Calculated properties

Compound, Space group, System, Theory, Remark, Result
Al in the symmetric tilt Σ3(112)/[1-10] GB of fcc Cu, -, "Cu-site substitution at the site of greatest compression, GB area per solute 0.63 nm²", r2SCAN, this method missed its lab check, segregation energy relative to a substitutional site in bulk Cu (negative = favorable segregation) 0.08 eV
(110) face of tantalum with one manganese atom incorporated substitutionally in its first atomic layer, -, -, rev-vdW-DF2, this method missed its lab check on pure metals; a lower magnetic state may have been missed; reference state: a lower magnetic state may have been missed, segregation energy relative to the equivalent site 4.6 Å below the surface (negative if this site is favored) 0.12 eV
bare NiAl(110), -, "C atom (bonded to 3 H and C) of intact adsorbed EtSH, coverage 1.08 per nm²", r2SCAN ΔSCF on r2SCAN+rVV10 geometries, "not checked against measurements; the hole is probably overscreened in this small cell; a charge-transfer final state, so the main line may lie higher", "core-level C 1s binding-energy shift (relative to C bonded to 3 H and C in gaseous EtSH, after adding the adsorbate-free surface's work function) -0.15 eV; final-state (screening) part of the C 1s shift (relative to C bonded to 3 H and C in gaseous EtSH, after adding the adsorbate-free surface's work function) -1.41 eV"
D022 NbPd3, I4/mmm, "monocrystalline with (101) top facet, current flow along [010], zero surface specularity", r2SCAN + a Boltzmann size-effect model, not checked against measurements; its bulk resistivity comes from a calculation that missed its lab check, "line resistivity at 295 K (5 nm CD, aspect ratio 1) 29.9 μΩ-cm; line resistivity at 295 K (10 nm CD, aspect ratio 1) 21.0 μΩ-cm; line resistivity at 295 K (20 nm CD, aspect ratio 1) 16.2 μΩ-cm"
a-InGaZnO4 (6.9 OH/nm²), -, "Zn atom (bonded to 2 Cl, and to 2 O of the surface) of intact adsorbed ZnCl2, surface coverage 0.86 nm⁻²", HSE06 ΔSCF on r2SCAN+rVV10 geometries, "its lab check passed, but had no case like this; one small patch, and a learned potential made the glass; the surface is metastable, as it has a lower form; a bond of the surface opens", Zn 2p3/2 BE shift from the substrate signal 1.22 eV
Si–O bond-breaking reaction of water with Si(OH)3-OSi(OH)3 (a cluster mimicking SiO2) promoted by F⁻(aq), -, "plus 3 explicit H2O, etchant conc. 1 M, proceeding associatively", B3LYP-D4/C-PCM, this method missed its lab check, Gibbs free energy at 25 °C of the upper point relative to the lower point (points taken from the ωB97M-V barrier) 86.2 kJ/mol
rutile TiO2, P4_2/mnm, "O vacancy defect next to an Al-on-Ti substitution (Vac(O)–Al(Ti)), charge 0, spin 1/2, about C1 symmetry, nucleus: O with 2 Ti at 1.81 to 2.08 Å and 1 Al at 1.86 Å, 2.08 Å from the atom with the most spin", r2SCAN on HSE06 geometries, -, ¹⁷O NQCC 1.84 MHz; Voronoi atomic spin population ρ 0.007 electrons
bare Ru(0001), -, "C atom (bonded to 3 H and C) of intact adsorbed MeCHO, coverage 0.99 per nm²", r2SCAN+rVV10, "at best metastable, as a reacted form is lower", "distance from C to its nearest bonded H neighbour 1.09 Å; longest C–H bond 1.10 Å; C-C bond distance 1.51 Å; height along the surface normal, measured from the adsorbate-free slab's topmost heavy atom 3.0 Å"
monoclinic ZrO2, P2_1/c, "W-on-Zr substitution (W(Zr)), M_tot = 0 μ_B at q = +2, M_tot = 1 μ_B at q = +1", HSE06, -, ε(2+/+) − Ev 2.96 eV; Ec − ε(2+/+) 2.33 eV
pair of neutral Si and I atoms in vacuum, -, "lowest electronic state found, relative to the separated-atom limit", scalar-relativistic r2SCAN, not checked against measurements, interatomic potential energy U(r) at r = 2 Å -1.277 eV; interatomic potential energy U(r) at r = 2.2 Å -2.889 eV
rutile TiO2 with 1 Ti replaced by Al and 1 O by F in a supercell of 8 formula units, -, "lowest-energy configuration found, (101) film coherently strained to MoO2, space group P1", LDA, not checked against measurements; for one orientation of the dopants, "elastic strain energy relative to the stress-free state 118.0 meV per formula unit; average biaxial stress (+ tensile, − compressive) 12.2 GPa; in-plane strain imposed via the basal lattice parameter (positive = tensile) 6.11 %; in-plane strain imposed via lattice parameter c (positive = tensile) -5.37 %"
w-AlN, -, "Al vacancy defect next to a C-on-N substitution (Vac(Al)–C(N)), charge -1, spin 1/2, about Cs symmetry, nucleus: Al with 4 N at 1.87 to 1.89 Å, 1.87 Å from the atom with the most spin, mean of 2 alike", r2SCAN on HSE06 geometries, this charge is never the stable one; the isotropic part lacks core polarization, ²⁷Al isotropic hyperfine coupling constant -28.5 MHz; ²⁷Al anisotropic hyperfine constant b (A∥ = a + 2b) 0.99 MHz
clean InAs(110), -, "reaction MoO2Cl2 → MoO2Cl* + Cl* (dissociative adsorption), cell cross-section 1.57 nm² parallel to the surface", r2SCAN+rVV10, not checked against measurements, "precursor-state adsorption energy before reaction (negative = bound) -1.40 eV; reaction energy with the separated reactants as the zero of energy, to the product -1.74 eV"
wurtzite ZnO with an oxygen vacancy at a 180° domain wall on the (10-10) plane, -, "zigzag-type IDB*, defect charge state +2, defect coverage of one per 201 Å² of wall, planar wall displacement", PBEsol on r2SCAN+rVV10 geometries, not checked against measurements, activation energy for motion of an equal area of pristine domain wall 2.845 eV
SiO2(101) surface (α-cristobalite) bearing 4.9 OH/nm² as single silanols, -, "reaction O-Hf(OMe)3* + H2O → O-Hf(OH)(OMe)2* + MeOH (co-reactant's ligand exchange; following O-H* + Hf(OMe)4 → O-Hf(OMe)3* + MeOH; the grafted Hf is bonded to one O and one OH of the surface), cell cross-section 1.63 nm² parallel to the surface", transition-state theory on ωB97M-V//r2SCAN+rVV10, r2SCAN+rVV10 missed its lab check on barriers; the products lie above the transition state, log10 of the rate coefficient in s⁻¹ for crossing the barrier out of the adsorbed state at 100 °C 8.1; log10 of the rate coefficient in s⁻¹ for crossing the barrier out of the adsorbed state at 200 °C 9.0; log10 of the rate coefficient in s⁻¹ for crossing the barrier out of the adsorbed state at 300 °C 9.6; log10 of the rate coefficient in s⁻¹ for crossing the barrier out of the adsorbed state at 400 °C 10.0
decomposition of SiCl2F* into SiCl2* and F* over the Mo/Si-terminated (110) facet of MoSi2 in its tetragonal phase, -, -, harmonic transition-state theory on r2SCAN+rVV10//rev-vdW-DF2, the same calculation in rev-vdW-DF2 missed its lab check on barriers; no saddle was found on the path, "log10 kf(200 °C) in s⁻¹ 5.9; log10 kf(300 °C) in s⁻¹ 7.4; log10 kf(400 °C) in s⁻¹ 8.4; log10 kb (s⁻¹ per site, unit coverages) at 300 °C 12.5"